Simulation summary

Crystal & Space group & Theory & Formation energy [eV/atom] \\
\hline
NaMoO2 & R-3m & r2SCAN+U & -1.98 \\
rhombohedral BaMgSnWO$_{6}$ & R3m & r²SCAN & -2.51 \\